First-principles data

Q: What does optB88-vdW//rev-vdW-DF2 give for formation of cyclo[C(CHCH)CCCHCHCH]* and H* from cyclo[C(CHCH)CCHCHCHCH]* on the Mo(321) facet (remark: the same calculation in rev-vdW-DF2 missed its lab check)?
A: The activation energy from the adsorbed reactant is 0.18 eV.